{"compound": "Ru(0001)-p(2×2)-O (θ = 1/4, hcp sites)", "system": "Se atom (bonded to 2 H, and to Ru of the surface) of intact adsorbed H2Se, coverage 0.99 per nm²", "method": "PBEsol ΔSCF on r2SCAN+rVV10 geometries", "remark": "its lab check passed, but had no case like this; its calibration, in a metal, may not carry over; at best metastable, as a reacted form is lower", "binding energy E_b of the selenium 3d5/2 level with respect to the Fermi energy after calibration to one experimental line [eV]": 55.70}